At the r2SCAN-L level, Cd5Zn2Se3Te4 (space group R3m) (remark: doubtful: it includes the strain energy of another functional's geometry) shows a formation energy of -0.60 eV/atom.
According to PBEsol, V3Cr2C2N3 (space group R3m) has a formation energy of -0.66 eV/atom.
At the SCAN+rVV10 level, Cs2SnF2Br4 (space group C2/m, no. 12) (remark: doubtful: it includes the strain energy of another functional's geometry) shows a formation energy of -2.03 eV/atom.
At the r2SCAN level, ScHfAl4 (space group F-43m, no. 216) shows a formation energy of -0.52 eV/atom.
According to SCAN+rVV10, In2GeCl6 (space group P-3m1) has a formation energy of -1.01 eV/atom.
At the HSE06 level, La4AsTe7 (space group P-4m2) shows a formation energy of -1.57 eV/atom.
According to PBEsol, ordered Hf0.5Ti0.5S2 (space group C2/m, no. 12) (remark: doubtful: it includes the strain energy of another functional's geometry) has a formation energy of -1.46 eV/atom.
According to HSE06, TiNiAl4 (space group P-1) (remark: doubtful: it includes the strain energy of another functional's geometry) has a formation energy of -0.37 eV/atom.
At the MACE-MPA-0 (machine-learned potential) level, Mn2Fe5Ni (space group Imm2) shows a formation energy of 0.05 eV/atom.
At the vdW-DF3-opt1 level, ordered In0.2Ga0.8P0.8Sb0.2 (space group Imm2, no. 44) (remark: doubtful: it includes the strain energy of another functional's geometry) shows a formation energy of -0.27 eV/atom.
According to r2SCAN+D3(BJ), LiAg2PCl6 (space group R3) has a formation energy of -0.92 eV/atom.
According to r2SCAN, Au5Al (space group P4/mmm, no. 123) has a formation energy of -0.14 eV/atom.